First-principles data

bare Cu(100), ordered monolayer of the phosphonic acid C11H25O3P (R-PO(OH)2 → RPO3H* + ½ H2, R = undecyl), 4.51 molecules per nm², 2 per cell
functional: rev-vdW-DF2
remark: this kind of calculation missed its lab check
monolayer thickness (from the uncoated surface's top atom to the molecules', not counting H): 14.2 Å